Simulation summary

1. ordered Mg0.5Hg0.5S0.5Se0.25Te0.25 (Cm, No. 8): HSE06 conduction-band effective mass 0.15 m_0
2. TaTiGe (I4/mmm, No. 139): LDA density of states within about 0.2 eV of the Fermi energy 0.596 states/eV per atom
3. ordered GaP0.25As0.75 (P-4m2, No. 115): r²SCAN θD^el 370.6 K
4. NbRh3 (Pm-3m, No. 221), -1% (111) biaxial strain: PBEsol (remark: without LO-TO splitting) highest optical phonon frequency at Γ 239 cm⁻¹
5. ScRhZn3Cd (R3m, No. 160): PET-OMAD-S (machine-learned potential) θD^el 374.1 K
6. Cs2HgGeSe4 (I-42m, No. 121), under uniaxial strain of -3.6% in the [110] direction, other dimensions fixed: r2SCAN+rVV10+SOC strain energy 4.447 meV atom⁻¹, uniaxial stress σ (positive in tension) -1.295 GPa
7. ordered In0.6Ga0.2Al0.2P (Cm, No. 8): r²SCAN ΔEf -0.5 eV/atom
8. VGaF6 (R-3): HSE06 (remark: without LO-TO splitting) highest optical phonon frequency at Γ 667 cm⁻¹
9. Fr2MoAgBr6 (Fm-3m, No. 225): HSE06 mean atomic volume 34 Å³/atom
10. Ca2BiSb2 (Immm, No. 71): PBEsol ρ_calc 6.013 g/cm3, mean nearest-neighbour distance 3.169 Å, lattice constant a 4.351 Å, lattice parameter b 7.640 Å, c lattice constant 8.851 Å, average distance from the Ca site to its 8 nearest neighbors 3.316 Å
11. Ti2PtPdGa2 (P-6m2, No. 187), at 12 gigapascals: PET-MAD-S 1.6 (machine-learned potential) min. optical phonon freq. at Γ (imag. as negative) 74.37 cm⁻¹
12. Ca2ZnSn (P4/mmm, No. 123): HSE06 calculated energy gap 0.0 eV